Computed values

According to HSEsol, SrMn2As2 (No. 164) (remark: in its own antiferromagnetic order) has a magnetic moment of 0.00 μB/atom.